monoclinic hafnium oxide, Co interstitial defect (Co_i), charge +3, spin 1, about Ci symmetry, nucleus: O with 4 Hf at 2.15 to 2.27 Å, 2.58 Å from the atom with the most spin, mean of 2 alike
functional: r2SCAN on HSE06 geometries
remark: the sign means little, as η is near 1
quadrupole coupling eQVzz/h of ¹⁷O: 1.50 MHz

low quartz (silica), native O interstitial (O_i), charge +1, spin 1/2, about C1 symmetry, nucleus: O with 2 Si at 1.58 to 1.64 Å, 3.59 Å from the atom with the most spin
functional: r2SCAN on HSE06 geometries
quadrupole coupling eQVzz/h of ¹⁷O: -4.97 MHz
net spin on the atom (in its Voronoi cell): 0.030 electrons